{"formula": "silver monochloride", "case": "(110) slab, around 10 Å in thickness", "xc": "vdW-DF-cx", "conduction band minimum below the vacuum level [eV]": 4.38}
{"formula": "ordered In₀.₅Al₀.₅N (112̄0)", "sg": "P3m1", "case": "6.6-Å-thick slab", "xc": "PBE+D3(BJ)", "conduction band minimum below the vacuum level [eV]": 4.25}
{"formula": "AlBN₂ (010)", "sg": "Cm", "case": "5.3-Å-thick slab", "xc": "PBEsol", "conduction band minimum below the vacuum level [eV]": 3.13}
{"formula": "Bi2Sb2SeS3Te2", "sg": "Pm", "case": "sheet, 2 layers", "xc": "PBE+D3(BJ)", "remark": "doubtful", "conduction band minimum below the vacuum level [eV]": 4.67}
{"formula": "Si₄C₃Ge (010)", "sg": "Cm", "case": "8.0-Å-thick slab", "xc": "PBEsol", "conduction band minimum below the vacuum level [eV]": 4.29}
{"formula": "HfOTe (112̄0)", "sg": "P3m1", "case": "7.1-Å-thick slab", "xc": "optB88-vdW", "conduction band minimum below the vacuum level [eV]": 4.25}
{"formula": "Hg₃S₂Se (010)", "sg": "Cm", "case": "12.6-Å-thick slab", "xc": "HSE06", "conduction band minimum below the vacuum level [eV]": 4.78}
{"formula": "Cd₃Br₄Cl₂", "sg": "P1̄", "case": "2D form, 1-layer-thick film", "xc": "PBEsol+D3", "conduction band minimum below the vacuum level [eV]": 3.96}
{"formula": "Li₂MgPb (0001)", "sg": "P6₃/mmc", "case": "4.3-Å-thick slab", "xc": "HSEsol", "conduction band minimum below the vacuum level [eV]": 2.33}
{"formula": "rhombohedral moly disulfide", "case": "2D form, 4 monolayers", "xc": "HSE06@PBE", "remark": "doubtful", "conduction band minimum below the vacuum level [eV]": 3.84, "expt.": "MoS2 (P63/mmc): electron affinity = 4 eV"}
{"formula": "Mg2ZnO3", "sg": "P-3m1", "case": "(11-20) surface, 9.0 Å film", "xc": "PBE+D3", "conduction band minimum below the vacuum level [eV]": 3.34}
{"formula": "Al3P2As", "sg": "P3m1", "case": "(11-20) surface, 9.8 Å film", "xc": "HSE06", "conduction band minimum below the vacuum level [eV]": 4.50}
{"formula": "silicon(IV) oxide (100)", "sg": "P2₁", "case": "13.0-Å-thick slab", "xc": "r2SCAN", "conduction band minimum below the vacuum level [eV]": 4.53, "expt.": "SiO2 (amorphous): electron affinity = 0.9 eV (300 K, approximate)"}
{"formula": "gallium monophosphide (110)", "case": "3.8-Å-thick slab", "xc": "HSE06@PBE", "conduction band minimum below the vacuum level [eV]": 3.47, "expt.": "electron affinity = 3.45 eV (single crystal, (110) face, cleaved surface, approximate preliminary value, photoemission)"}
{"formula": "Sn₃S₂Se₄", "sg": "Cm", "case": "2D form, 2 monolayers", "xc": "PBEsol", "remark": "doubtful", "conduction band minimum below the vacuum level [eV]": 5.22}
{"formula": "silicon monophosphide", "case": "2D form", "xc": "revTPSS", "conduction band minimum below the vacuum level [eV]": 3.91}
{"formula": "vacancy-ordered double perovskite rubidium hexachlorostannate(IV)", "sg": "Fm3̄m", "case": "(111) face, 17.5-Å-thick slab", "xc": "PBE", "conduction band minimum below the vacuum level [eV]": 4.24}
{"formula": "GaAlN2", "sg": "Pmn21", "case": "(100) surface, 7.9 Å film", "xc": "HSE06@PBE", "conduction band minimum below the vacuum level [eV]": 3.27}
{"formula": "KHgSb (112̄0)", "sg": "P6₃/mmc", "case": "7.2-Å-thick slab", "xc": "revPBE+D3(BJ)", "conduction band minimum below the vacuum level [eV]": 3.42}
{"formula": "ordered Ge₀.₇₅Si₀.₂₅ (112̄0)", "sg": "R3m", "case": "H-terminated 7.9 Å slab", "xc": "LDA", "conduction band minimum below the vacuum level [eV]": 3.51}
{"formula": "zinc-blende CdS", "sg": "F-43m", "case": "(110) surface, 6.2 Å film", "xc": "PBE+D3", "conduction band minimum below the vacuum level [eV]": 3.79, "expt.": "CdS (P63mc): electron affinity = 4.5 eV (approximate value)"}
{"formula": "indium mononitride (101̄0)", "case": "6.2-Å-thick slab", "xc": "revPBE+D3(BJ)", "conduction band minimum below the vacuum level [eV]": 4.20, "expt.": "InN (P63mc): electron affinity = 5.7 eV"}
{"formula": "TlSe-type thallium indium sulfide (100)", "case": "11.6-Å-thick slab", "xc": "r2SCAN", "conduction band minimum below the vacuum level [eV]": 4.73}
{"formula": "MoSSe", "sg": "Cm", "case": "2D form, 1-layer-thick film", "xc": "rSCAN", "remark": "doubtful", "conduction band minimum below the vacuum level [eV]": 4.06}